Relaxed structures from a DFT study of Ca on Pt's site at the coherent twin boundary on (111) in Pt (Fm-3m)

They can include metastable forms and reference structures, such as a clean host or a free molecule. Learned potentials proposed many of the starting structures, and made any amorphous part.

A guest at one site (CaPt191), relaxed in r2SCAN:
192
Lattice="8.3613 -4.8274 0 0 9.6548 0 0 0 36.4897" pbc="T T T"
Pt 5.574 -3.218 2.227
Pt 1.399 -0.806 2.226
Pt 4.176 -0.806 2.226
Pt 6.952 -0.796 2.217
Pt 0.001 1.614 2.226
Pt 2.787 1.609 2.23
Pt 5.573 1.614 2.226
Pt 1.39 4.019 2.226
Pt 4.184 4.019 2.226
Pt 6.983 4.032 2.217
Pt 0 6.437 2.227
Pt 2.787 6.419 2.217
Pt 6.977 -4.014 4.505
Pt 5.562 -1.606 4.505
Pt 8.334 -1.593 4.474
Pt 1.396 0.806 4.505
Pt 4.178 0.806 4.505
Pt 6.959 0.814 4.505
Pt 2.787 3.216 4.505
Pt 5.602 3.234 4.474
Pt 1.39 5.62 4.505
Pt 4.184 5.62 4.505
Pt 0.012 8.049 4.505
Pt 2.787 8.014 4.474
Pt 6.965 -2.408 6.774
Pt 0.015 0.009 6.79
Pt 2.787 -0.015 6.762
Pt 5.559 0.009 6.79
Pt 8.355 -0.001 6.774
Pt 1.381 2.421 6.762
Pt 4.193 2.421 6.762
Pt 6.97 2.419 6.774
Pt 2.787 4.81 6.79
Pt 5.58 4.827 6.774
Pt 1.397 7.236 6.774
Pt 4.177 7.236 6.774
Pt 5.574 -3.218 9.085
Pt 8.326 -3.2 9.085
Pt 4.182 -0.844 9.085
Pt 6.951 -0.795 9.085
Ca 2.787 1.609 9.085
Pt 5.609 1.627 9.085
Pt 1.36 4.044 9.085
Pt 4.214 4.044 9.085
Pt 6.984 4.032 9.085
Pt 0 6.437 9.085
Pt 2.787 6.417 9.085
Pt 1.392 8.811 9.085
Pt 6.965 -2.408 11.396
Pt 0.015 0.009 11.381
Pt 2.787 -0.015 11.408
Pt 5.559 0.009 11.381
Pt 8.355 -0.001 11.396
Pt 1.381 2.421 11.408
Pt 4.193 2.421 11.408
Pt 6.97 2.419 11.396
Pt 2.787 4.81 11.381
Pt 5.58 4.827 11.396
Pt 1.397 7.236 11.396
Pt 4.177 7.236 11.396
Pt 6.977 -4.014 13.665
Pt 5.562 -1.606 13.665
Pt 8.334 -1.593 13.697
Pt 1.396 0.806 13.666
Pt 4.178 0.806 13.666
Pt 6.959 0.814 13.665
Pt 2.787 3.216 13.666
Pt 5.602 3.234 13.697
Pt 1.39 5.62 13.665
Pt 4.184 5.62 13.665
Pt 0.012 8.049 13.665
Pt 2.787 8.014 13.697
Pt 5.574 -3.218 15.943
Pt 1.399 -0.806 15.945
Pt 4.176 -0.806 15.945
Pt 0.001 1.614 15.945
Pt 2.787 1.609 15.941
Pt 5.573 1.614 15.945
Pt 1.39 4.019 15.945
Pt 4.184 4.019 15.945
Pt 0 6.437 15.943
Pt 6.952 -0.796 15.954
Pt 6.983 4.032 15.954
Pt 2.787 6.419 15.954
Pt 4.181 -2.414 18.221
Pt 6.968 -2.414 18.221
Pt 0 0 18.218
Pt 2.787 0 18.218
Pt 5.574 0 18.218
Pt 1.394 2.414 18.218
Pt 4.181 2.414 18.218
Pt 6.968 2.413 18.221
Pt 0 4.828 18.221
Pt 2.787 4.827 18.218
Pt 5.574 4.828 18.221
Pt 1.393 7.241 18.221
Pt 6.967 -4.023 20.494
Pt 2.787 -1.609 20.492
Pt 5.575 -1.609 20.494
Pt 1.393 0.804 20.488
Pt 4.182 0.804 20.488
Pt 6.968 0.804 20.494
Pt 0 3.218 20.492
Pt 2.787 3.219 20.488
Pt 5.574 3.218 20.492
Pt 1.394 5.632 20.494
Pt 4.181 5.632 20.494
Pt 0 8.045 20.494
Pt 5.574 -3.218 22.766
Pt 1.394 -0.804 22.763
Pt 4.181 -0.803 22.763
Pt 6.968 -0.805 22.765
Pt 0.001 1.609 22.763
Pt 2.787 1.609 22.761
Pt 5.573 1.609 22.763
Pt 1.394 4.022 22.763
Pt 4.18 4.022 22.763
Pt 6.967 4.022 22.765
Pt 0 6.437 22.766
Pt 2.787 6.437 22.765
Pt 4.181 -2.413 25.032
Pt 6.968 -2.414 25.032
Pt 0 0 25.032
Pt 2.787 0 25.031
Pt 5.574 0 25.032
Pt 1.394 2.414 25.031
Pt 4.18 2.414 25.031
Pt 6.967 2.413 25.032
Pt 0.001 4.827 25.032
Pt 2.787 4.827 25.032
Pt 5.574 4.827 25.032
Pt 1.393 7.242 25.032
Pt 6.968 -4.022 27.33
Pt 2.787 -1.609 27.33
Pt 5.574 -1.609 27.33
Pt 1.393 0.805 27.33
Pt 4.181 0.805 27.33
Pt 6.967 0.805 27.33
Pt 0 3.218 27.33
Pt 2.787 3.218 27.33
Pt 5.574 3.218 27.33
Pt 1.393 5.631 27.33
Pt 4.181 5.631 27.33
Pt 0.001 8.046 27.33
Pt 4.181 -2.413 29.628
Pt 6.968 -2.414 29.628
Pt 0 0 29.629
Pt 2.787 0 29.629
Pt 5.574 0 29.629
Pt 1.394 2.414 29.629
Pt 4.18 2.414 29.629
Pt 6.967 2.413 29.628
Pt 0.001 4.827 29.628
Pt 2.787 4.827 29.629
Pt 5.574 4.827 29.628
Pt 1.393 7.242 29.628
Pt 5.574 -3.218 31.894
Pt 1.394 -0.804 31.898
Pt 4.181 -0.803 31.898
Pt 6.968 -0.805 31.896
Pt 0.001 1.609 31.898
Pt 2.787 1.609 31.9
Pt 5.573 1.609 31.898
Pt 1.394 4.022 31.898
Pt 4.18 4.022 31.898
Pt 6.967 4.022 31.896
Pt 0 6.437 31.894
Pt 2.787 6.437 31.896
Pt 6.967 -4.023 34.166
Pt 2.787 -1.609 34.168
Pt 5.575 -1.609 34.166
Pt 1.393 0.804 34.172
Pt 4.182 0.804 34.172
Pt 6.968 0.804 34.166
Pt 0 3.218 34.168
Pt 2.787 3.219 34.172
Pt 5.574 3.218 34.168
Pt 1.394 5.632 34.166
Pt 4.181 5.632 34.166
Pt 0 8.045 34.166
Pt 4.181 -2.414 36.44
Pt 6.968 -2.414 36.44
Pt 0 0 36.443
Pt 2.787 0 36.442
Pt 5.574 0 36.443
Pt 1.394 2.414 36.442
Pt 4.181 2.414 36.442
Pt 6.968 2.413 36.44
Pt 0 4.828 36.44
Pt 2.787 4.827 36.443
Pt 5.574 4.828 36.44
Pt 1.393 7.241 36.44

A guest at one site (CaPt191), relaxed in r2SCAN:
192
Lattice="8.3613 -4.8274 0 0 9.6548 0 0 0 36.4897" pbc="T T T"
Pt 5.552 -3.205 2.203
Pt 1.391 -0.803 2.24
Pt 4.174 -0.797 2.227
Pt 6.965 -0.814 2.227
Pt 0 1.607 2.24
Pt 2.81 1.622 2.203
Pt 5.584 1.612 2.227
Pt 1.396 4.013 2.227
Pt 4.188 4.03 2.227
Pt 6.97 4.024 2.24
Pt 0 6.411 2.203
Pt 2.778 6.439 2.227
Pt 6.962 -4.02 4.507
Pt 2.781 -1.606 4.515
Pt 5.577 -1.612 4.499
Pt 1.399 0.808 4.507
Pt 4.176 0.804 4.499
Pt 6.969 0.809 4.499
Pt 0 3.212 4.515
Pt 2.784 3.215 4.499
Pt 5.58 3.222 4.515
Pt 1.392 5.636 4.499
Pt 4.185 5.631 4.499
Pt 0 8.039 4.507
Pt 4.188 -2.418 6.774
Pt 6.961 -2.392 6.785
Pt 2.809 -0.005 6.785
Pt 5.574 0 6.768
Pt 1.401 2.435 6.785
Pt 4.174 2.41 6.774
Pt 6.953 2.397 6.785
Pt 0 4.836 6.774
Pt 2.787 4.827 6.768
Pt 5.552 4.823 6.785
Pt 1.409 7.224 6.785
Ca 0 0 6.858
Pt 5.601 -3.233 9.08
Pt 1.449 -0.837 9.136
Pt 4.202 -0.817 9.084
Pt 6.968 -0.78 9.084
Pt 2.761 1.594 9.08
Pt 5.553 1.597 9.084
Pt 0 1.674 9.136
Pt 1.394 4.048 9.084
Pt 4.159 4.01 9.084
Pt 6.912 3.991 9.136
Pt 2.809 6.424 9.084
Pt 0 6.467 9.08
Pt 4.167 -2.406 11.388
Pt 6.951 -2.415 11.41
Pt 0 0 11.392
Pt 2.794 0.015 11.41
Pt 5.574 0 11.394
Pt 1.41 2.412 11.41
Pt 4.194 2.422 11.388
Pt 6.977 2.4 11.41
Pt 0 4.812 11.388
Pt 2.787 4.827 11.394
Pt 5.567 4.842 11.41
Pt 1.384 7.227 11.41
Pt 6.968 -4.023 13.674
Pt 2.782 -1.606 13.67
Pt 5.566 -1.608 13.669
Pt 1.393 0.804 13.674
Pt 4.185 0.811 13.669
Pt 6.971 0.797 13.669
Pt 0 3.213 13.67
Pt 2.795 3.219 13.669
Pt 5.579 3.221 13.67
Pt 1.391 5.625 13.669
Pt 4.176 5.638 13.669
Pt 0 8.046 13.674
Pt 5.572 -3.217 15.943
Pt 1.394 -0.805 15.944
Pt 4.18 -0.803 15.941
Pt 6.967 -0.806 15.941
Pt 0 1.609 15.944
Pt 2.789 1.61 15.943
Pt 5.576 1.609 15.941
Pt 1.394 4.021 15.941
Pt 4.182 4.024 15.941
Pt 6.968 4.023 15.944
Pt 0 6.434 15.943
Pt 2.786 6.437 15.941
Pt 4.18 -2.413 18.215
Pt 6.968 -2.413 18.215
Pt 0 0 18.217
Pt 2.787 0 18.215
Pt 5.574 0 18.215
Pt 1.394 2.414 18.215
Pt 4.181 2.414 18.215
Pt 6.968 2.413 18.215
Pt 0 4.827 18.215
Pt 2.787 4.827 18.215
Pt 5.574 4.827 18.215
Pt 1.394 7.241 18.215
Pt 6.968 -4.023 20.489
Pt 2.787 -1.609 20.488
Pt 5.575 -1.609 20.488
Pt 1.393 0.804 20.489
Pt 4.18 0.804 20.488
Pt 6.968 0.805 20.488
Pt 0 3.218 20.488
Pt 2.787 3.218 20.488
Pt 5.574 3.218 20.488
Pt 1.394 5.632 20.488
Pt 4.181 5.632 20.488
Pt 0 8.046 20.489
Pt 5.574 -3.218 22.76
Pt 1.393 -0.805 22.761
Pt 4.18 -0.804 22.76
Pt 6.968 -0.805 22.76
Pt 0 1.609 22.761
Pt 2.787 1.609 22.76
Pt 5.575 1.609 22.76
Pt 1.394 4.022 22.76
Pt 4.181 4.023 22.76
Pt 6.968 4.023 22.761
Pt 0 6.436 22.76
Pt 2.787 6.437 22.76
Pt 4.18 -2.413 25.028
Pt 6.968 -2.414 25.029
Pt 0 0 25.031
Pt 2.787 0 25.029
Pt 5.574 0 25.027
Pt 1.393 2.413 25.029
Pt 4.181 2.414 25.028
Pt 6.968 2.414 25.029
Pt 0 4.827 25.028
Pt 2.787 4.827 25.027
Pt 5.575 4.828 25.029
Pt 1.393 7.241 25.029
Pt 6.967 -4.023 27.33
Pt 2.787 -1.609 27.328
Pt 5.574 -1.609 27.326
Pt 1.394 0.805 27.33
Pt 4.181 0.805 27.326
Pt 6.968 0.804 27.326
Pt 0 3.218 27.328
Pt 2.787 3.218 27.326
Pt 5.574 3.218 27.328
Pt 1.394 5.632 27.326
Pt 4.18 5.632 27.326
Pt 0 8.045 27.33
Pt 4.182 -2.415 29.624
Pt 6.969 -2.414 29.627
Pt 0 0 29.631
Pt 2.786 -0.001 29.627
Pt 5.574 0 29.622
Pt 1.392 2.414 29.627
Pt 4.179 2.413 29.624
Pt 6.967 2.415 29.627
Pt 0 4.829 29.624
Pt 2.787 4.827 29.622
Pt 5.575 4.826 29.627
Pt 1.394 7.242 29.627
Pt 5.575 -3.219 31.894
Pt 1.394 -0.805 31.9
Pt 4.181 -0.805 31.891
Pt 6.968 -0.804 31.891
Pt 0 1.61 31.9
Pt 2.786 1.609 31.894
Pt 5.573 1.609 31.891
Pt 1.393 4.024 31.891
Pt 4.18 4.022 31.891
Pt 6.967 4.022 31.9
Pt 0 6.437 31.894
Pt 2.788 6.436 31.891
Pt 6.969 -4.023 34.171
Pt 2.788 -1.61 34.168
Pt 5.576 -1.609 34.163
Pt 1.393 0.804 34.171
Pt 4.18 0.803 34.163
Pt 6.967 0.806 34.163
Pt 0 3.219 34.168
Pt 2.786 3.218 34.163
Pt 5.573 3.218 34.168
Pt 1.394 5.633 34.163
Pt 4.181 5.631 34.163
Pt 0 8.047 34.171
Pt 4.169 -2.407 36.43
Pt 6.966 -2.417 36.441
Pt 2.785 0.004 36.441
Pt 5.574 0 36.438
Pt 1.396 2.41 36.441
Pt 4.192 2.42 36.43
Pt 6.972 2.414 36.441
Pt 0 4.814 36.43
Pt 2.787 4.827 36.438
Pt 5.576 4.831 36.441
Pt 1.39 7.241 36.441
Pt 0 0 36.454

A guest at one site (CaPt191), relaxed in r2SCAN:
192
Lattice="8.3613 -4.8274 0 0 9.6548 0 0 0 36.4897" pbc="T T T"
Pt 5.573 -3.216 2.23
Pt 8.347 -3.21 2.21
Pt 4.171 -0.799 2.241
Pt 6.965 -0.805 2.23
Pt 2.801 1.617 2.21
Pt 5.575 1.612 2.23
Pt 1.394 4.012 2.241
Pt 4.183 4.023 2.23
Pt 6.977 4.028 2.241
Pt 0.002 6.434 2.23
Pt 2.785 6.434 2.23
Pt 1.394 8.834 2.21
Pt 5.573 -1.609 4.514
Pt 8.351 -1.592 4.514
Ca 1.394 0.805 4.515
Pt 4.201 0.805 4.514
Pt 6.968 0.805 4.513
Pt 2.798 3.236 4.514
Pt 5.575 3.219 4.514
Pt 8.352 3.2 4.514
Pt 1.394 5.631 4.514
Pt 4.181 5.632 4.513
Pt 6.947 5.632 4.514
Pt 2.797 8.028 4.514
Pt 4.182 -2.413 6.794
Pt 6.976 -2.418 6.782
Pt 2.801 -0.008 6.814
Pt 5.575 -0.001 6.794
Pt 1.394 2.429 6.814
Pt 4.173 2.409 6.782
Pt 6.966 2.414 6.794
Pt 0.001 4.828 6.794
Pt 2.786 4.828 6.794
Pt 5.574 4.826 6.794
Pt 8.348 4.82 6.814
Pt 1.394 7.25 6.782
Pt 1.394 -0.8 9.092
Pt 4.223 -0.829 9.128
Pt 6.99 -0.808 9.095
Pt 0.004 1.607 9.092
Pt 2.783 1.607 9.092
Pt 5.56 1.592 9.095
Pt 8.353 1.63 9.095
Pt 4.159 4.019 9.095
Pt 6.925 3.998 9.128
Pt 1.394 4.072 9.128
Pt 5.588 6.419 9.095
Pt 2.795 6.457 9.095
Pt 6.97 -2.415 11.397
Pt -0.001 0 11.392
Pt 2.788 0 11.392
Pt 5.579 -0.001 11.408
Pt 8.359 0.004 11.408
Pt 1.394 2.415 11.392
Pt 4.178 2.412 11.397
Pt 6.965 2.41 11.408
Pt 2.789 4.832 11.408
Pt 5.57 4.827 11.408
Pt 1.394 7.244 11.397
Pt 4.183 7.237 11.408
Pt 6.97 -4.023 13.668
Pt 2.786 -1.607 13.668
Pt 5.576 -1.61 13.673
Pt 1.394 0.805 13.663
Pt 4.179 0.804 13.668
Pt 6.968 0.805 13.671
Pt 0.001 3.217 13.668
Pt 2.786 3.217 13.668
Pt 5.572 3.217 13.673
Pt 1.394 5.634 13.673
Pt 4.181 5.632 13.671
Pt 0.001 8.047 13.668
Pt 5.574 -3.218 15.941
Pt 1.394 -0.804 15.939
Pt 4.18 -0.804 15.941
Pt 6.968 -0.804 15.941
Pt 0 1.609 15.939
Pt 2.787 1.609 15.939
Pt 5.574 1.609 15.941
Pt 1.394 4.022 15.941
Pt 4.181 4.023 15.941
Pt 6.969 4.023 15.941
Pt 0 6.436 15.941
Pt 2.787 6.436 15.941
Pt 4.18 -2.414 18.214
Pt 6.968 -2.414 18.214
Pt 0 0 18.213
Pt 2.787 0 18.213
Pt 5.574 0 18.214
Pt 1.394 2.413 18.213
Pt 4.18 2.414 18.214
Pt 6.968 2.414 18.214
Pt 0 4.827 18.214
Pt 2.787 4.827 18.214
Pt 5.574 4.828 18.214
Pt 1.394 7.241 18.214
Pt 6.968 -4.023 20.487
Pt 2.787 -1.609 20.487
Pt 5.575 -1.609 20.486
Pt 1.394 0.805 20.486
Pt 4.181 0.804 20.487
Pt 6.968 0.805 20.486
Pt 0 3.218 20.487
Pt 2.787 3.218 20.487
Pt 5.574 3.218 20.486
Pt 1.394 5.632 20.486
Pt 4.181 5.632 20.486
Pt 0 8.046 20.487
Pt 5.574 -3.218 22.758
Pt 1.394 -0.804 22.758
Pt 4.181 -0.805 22.758
Pt 6.968 -0.805 22.758
Pt 0 1.609 22.758
Pt 2.787 1.609 22.758
Pt 5.574 1.609 22.758
Pt 1.394 4.023 22.758
Pt 4.18 4.023 22.758
Pt 6.968 4.023 22.758
Pt 0 6.437 22.758
Pt 2.787 6.437 22.758
Pt 4.181 -2.413 25.025
Pt 6.968 -2.414 25.026
Pt 0 0 25.027
Pt 2.787 0 25.027
Pt 5.574 0 25.025
Pt 1.394 2.414 25.027
Pt 4.18 2.413 25.026
Pt 6.968 2.414 25.025
Pt 0 4.827 25.025
Pt 2.787 4.827 25.025
Pt 5.574 4.827 25.025
Pt 1.394 7.242 25.026
Pt 6.968 -4.023 27.325
Pt 2.787 -1.608 27.325
Pt 5.575 -1.61 27.323
Pt 1.394 0.805 27.327
Pt 4.18 0.804 27.325
Pt 6.968 0.805 27.321
Pt 0.001 3.218 27.325
Pt 2.786 3.218 27.325
Pt 5.573 3.218 27.323
Pt 1.394 5.633 27.323
Pt 4.181 5.632 27.321
Pt 0 8.046 27.325
Pt 4.181 -2.414 29.621
Pt 6.968 -2.414 29.622
Pt -0.001 0 29.626
Pt 2.788 0 29.626
Pt 5.574 0 29.621
Pt 1.394 2.415 29.626
Pt 4.181 2.414 29.622
Pt 6.967 2.414 29.621
Pt 0 4.828 29.621
Pt 2.787 4.828 29.621
Pt 5.574 4.827 29.621
Pt 1.394 7.241 29.622
Pt 5.574 -3.219 31.888
Pt 1.394 -0.804 31.892
Pt 4.18 -0.804 31.892
Pt 6.968 -0.804 31.888
Pt 0 1.609 31.892
Pt 2.787 1.609 31.892
Pt 5.574 1.608 31.888
Pt 1.394 4.023 31.892
Pt 4.18 4.023 31.888
Pt 6.968 4.023 31.892
Pt -0.001 6.437 31.888
Pt 2.788 6.437 31.888
Pt 6.969 -4.018 34.163
Pt 5.561 -1.601 34.154
Pt 8.358 -1.612 34.163
Pt 1.394 0.805 34.169
Pt 4.18 0.809 34.163
Pt 6.968 0.805 34.164
Pt 2.79 3.215 34.163
Pt 5.588 3.226 34.154
Pt 1.394 5.616 34.154
Pt 4.181 5.632 34.164
Pt 0.004 8.044 34.163
Pt 2.783 8.044 34.163
Pt 6.939 -2.397 36.413
Pt 0.001 0.001 36.443
Pt 2.786 0.001 36.443
Pt 5.566 0.009 36.444
Pt 8.357 -0.011 36.444
Pt 1.394 2.412 36.443
Pt 4.209 2.43 36.413
Pt 6.98 2.416 36.444
Pt 2.791 4.816 36.444
Pt 5.582 4.836 36.444
Pt 1.394 7.208 36.413
Pt 4.169 7.243 36.444

A guest at one site (CaPt191), relaxed in r2SCAN:
192
Lattice="8.3613 -4.8274 0 0 9.6548 0 0 0 36.4897" pbc="T T T"
Pt 5.574 -3.218 2.239
Pt 8.341 -3.218 2.239
Pt 4.19 -0.823 2.239
Pt 6.967 -0.804 2.239
Ca 2.787 1.609 2.235
Pt 5.595 1.61 2.239
Pt 1.383 4.04 2.239
Pt 4.191 4.04 2.239
Pt 6.968 4.023 2.239
Pt 0 6.437 2.239
Pt 2.787 6.436 2.239
Pt 1.384 8.832 2.239
Pt 2.787 -1.6 4.511
Pt 5.576 -1.608 4.522
Pt 1.38 0.797 4.541
Pt 4.194 0.797 4.541
Pt 6.968 0.803 4.522
Pt 0.008 3.214 4.511
Pt 2.787 3.233 4.541
Pt 5.566 3.214 4.511
Pt 8.359 3.219 4.522
Pt 1.395 5.633 4.522
Pt 4.179 5.633 4.522
Pt 6.967 5.63 4.522
Pt 4.184 -2.403 6.794
Pt 6.975 -2.422 6.794
Pt 2.787 0.001 6.794
Pt 5.601 -0.015 6.824
Pt 1.394 2.413 6.794
Pt 4.18 2.413 6.794
Pt 6.96 2.406 6.794
Pt 0.011 4.825 6.794
Pt 5.564 4.825 6.794
Pt 8.335 4.812 6.824
Pt 2.787 4.858 6.824
Pt 1.39 7.251 6.794
Pt 5.574 -3.218 9.097
Pt 1.39 -0.801 9.1
Pt 4.184 -0.801 9.1
Pt 6.98 -0.812 9.109
Pt 0.001 1.604 9.1
Pt 2.787 1.609 9.094
Pt 5.573 1.604 9.1
Pt 1.398 4.024 9.1
Pt 4.176 4.024 9.1
Pt 6.956 4.016 9.109
Pt 0 6.437 9.097
Pt 2.787 6.451 9.109
Pt 4.181 -2.413 11.4
Pt 6.968 -2.415 11.4
Pt 0 0 11.401
Pt 2.787 0 11.396
Pt 5.574 0 11.401
Pt 1.394 2.414 11.396
Pt 4.181 2.414 11.396
Pt 6.967 2.413 11.4
Pt 0.001 4.828 11.4
Pt 2.787 4.828 11.401
Pt 5.573 4.828 11.4
Pt 1.393 7.242 11.4
Pt 6.968 -4.022 13.667
Pt 2.787 -1.609 13.667
Pt 5.573 -1.609 13.667
Pt 1.394 0.805 13.666
Pt 4.18 0.805 13.666
Pt 6.967 0.805 13.667
Pt 0 3.218 13.667
Pt 2.787 3.217 13.666
Pt 5.574 3.218 13.667
Pt 1.393 5.631 13.667
Pt 4.181 5.631 13.667
Pt 0.001 8.046 13.667
Pt 5.574 -3.218 15.937
Pt 1.394 -0.805 15.938
Pt 4.181 -0.805 15.938
Pt 6.968 -0.804 15.938
Pt 0 1.609 15.938
Pt 2.787 1.609 15.938
Pt 5.574 1.609 15.938
Pt 1.394 4.023 15.938
Pt 4.181 4.023 15.938
Pt 6.968 4.023 15.938
Pt 0 6.437 15.937
Pt 2.787 6.436 15.938
Pt 4.181 -2.414 18.211
Pt 6.968 -2.414 18.211
Pt 0 0 18.211
Pt 2.787 0 18.211
Pt 5.574 0 18.211
Pt 1.394 2.414 18.211
Pt 4.181 2.414 18.211
Pt 6.968 2.414 18.211
Pt 0 4.827 18.211
Pt 2.787 4.827 18.211
Pt 5.574 4.827 18.211
Pt 1.393 7.241 18.211
Pt 6.968 -4.023 20.483
Pt 2.787 -1.609 20.484
Pt 5.574 -1.609 20.483
Pt 1.394 0.805 20.484
Pt 4.181 0.805 20.484
Pt 6.968 0.804 20.483
Pt 0 3.218 20.484
Pt 2.787 3.218 20.484
Pt 5.574 3.218 20.484
Pt 1.394 5.632 20.483
Pt 4.18 5.632 20.483
Pt 0 8.046 20.483
Pt 5.574 -3.218 22.754
Pt 1.394 -0.804 22.755
Pt 4.181 -0.804 22.755
Pt 6.968 -0.805 22.754
Pt 0 1.609 22.755
Pt 2.787 1.609 22.757
Pt 5.574 1.609 22.755
Pt 1.394 4.023 22.755
Pt 4.18 4.023 22.755
Pt 6.968 4.023 22.754
Pt 0 6.437 22.754
Pt 2.787 6.436 22.754
Pt 4.18 -2.414 25.022
Pt 6.968 -2.413 25.022
Pt 0.001 0.001 25.023
Pt 2.787 0.001 25.025
Pt 5.573 0.001 25.023
Pt 1.394 2.413 25.025
Pt 4.18 2.413 25.025
Pt 6.968 2.414 25.022
Pt 0 4.827 25.022
Pt 2.787 4.826 25.023
Pt 5.575 4.827 25.022
Pt 1.394 7.241 25.022
Pt 6.967 -4.023 27.319
Pt 2.787 -1.61 27.32
Pt 5.574 -1.609 27.319
Pt 1.393 0.804 27.326
Pt 4.181 0.804 27.326
Pt 6.968 0.805 27.319
Pt 0 3.219 27.32
Pt 2.787 3.219 27.326
Pt 5.575 3.219 27.32
Pt 1.393 5.632 27.319
Pt 4.181 5.632 27.319
Pt 0 8.045 27.319
Pt 4.181 -2.413 29.617
Pt 6.968 -2.415 29.617
Pt 0 0 29.62
Pt 2.787 0 29.621
Pt 5.574 0 29.62
Pt 1.394 2.414 29.621
Pt 4.181 2.414 29.621
Pt 6.968 2.413 29.617
Pt 0.001 4.828 29.617
Pt 2.787 4.827 29.62
Pt 5.574 4.828 29.617
Pt 1.393 7.241 29.617
Pt 5.574 -3.218 31.89
Pt 1.398 -0.806 31.888
Pt 4.176 -0.806 31.888
Pt 6.954 -0.797 31.879
Pt 0.001 1.614 31.888
Pt 2.787 1.609 31.894
Pt 5.573 1.614 31.888
Pt 1.39 4.02 31.888
Pt 4.184 4.02 31.888
Pt 6.981 4.031 31.879
Pt 0 6.437 31.89
Pt 2.787 6.421 31.879
Pt 8.333 -1.593 34.137
Pt 5.603 3.235 34.137
Pt 2.787 8.013 34.137
Pt 6.975 -4.014 34.167
Pt 5.563 -1.607 34.167
Pt 1.395 0.805 34.166
Pt 4.18 0.805 34.166
Pt 6.96 0.814 34.167
Pt 2.787 3.217 34.166
Pt 1.39 5.621 34.167
Pt 4.185 5.621 34.167
Pt 0.012 8.048 34.167
Pt 6.967 -2.412 36.444
Pt 2.787 -0.017 36.422
Pt 8.359 0 36.444
Pt 1.379 2.422 36.422
Pt 4.195 2.422 36.422
Pt 6.969 2.416 36.444
Pt 5.577 4.827 36.444
Pt 1.395 7.239 36.444
Pt 4.179 7.239 36.444
Pt 0.009 0.005 36.455
Pt 5.565 0.005 36.455
Pt 2.787 4.817 36.455
